Calculated properties

[the learned potential PET-MAD (on structures that it relaxed and DFT didn't)] Ca2Zr3S8 (space group R-3m, No. 166), ion: Ca, by: vacancy: vacancy-mediated Ca migration barrier (MLIP) = 1.14 eV
[the learned potential PET-MAD (on structures that it relaxed and DFT didn't)] perovskite calcium zirconium sulfide (space group Pnma, No. 62), ion: Ca, by: vacancy: vacancy-mediated Ca migration barrier (MLIP) = 1.99 eV, Em(V_Ca) for 3D percolation (MLIP) = 2.11 eV